First-principles data

Cleavage along a (111) plane decorated with F interstitials in Rh (space group No. 225) (Γ_F = 4.0 nm⁻² (1 per 4 primitive 2D cells), cell charge q = 0, cleaved between atomic planes spaced by 2.19 Å) was studied in PBEsol on rescaled r2SCAN geometries (remark: not checked against measurements; may be of another magnetic state), where its E_seg per F atom (bulk → relaxed cleavage surface, negative values weaken cohesion) equals -5.65 eV, its relative shift of the relaxed separation work from the pure-crystal value equals -74.6 % and its relaxed cleavage energy (sum over both faces) equals 1.249 J/m^2.